First-principles data

crystal & space group & system & method & result \\
\hline
rhombohedral CuGeAsS & R3m, no. 160 & - & optB86b-vdW & D(E) averaged from about 0.2 eV below to about 0.2 eV above E_F 0.076 states/eV per atom \\
tetragonal Ba3O2(110) surface & I41md, no. 109 & d_slab = 5.5 Å & TM & D(E) averaged from about 0.2 eV below to about 0.2 eV above E_F 0.592 states/eV per atom \\
orthorhombic CoCrP(010) surface & Pnma, no. 62 & d_slab = 7.0 Å & GGA-PBEsol & D(E) averaged from about 0.2 eV below to about 0.2 eV above E_F 0.831 states/eV per atom; spin polarisation near the Fermi level 34.70 %; maximum atom-resolved spin moment 2.570 Bohr magnetons \\
orthorhombic Pt4MoNb(110) surface & Pmmm, no. 47 & d_slab = 6.8 Å & r²SCAN & D(E) averaged from about 0.2 eV below to about 0.2 eV above E_F 0.724 states/eV per atom \\